ordered CdTe0.75S0.25 (Cm) by PBEsol -> formation energy per atom -0.4 eV per atom
YGaN2 (P3m1) by HSEsol -> theoretical band gap 1.9 eV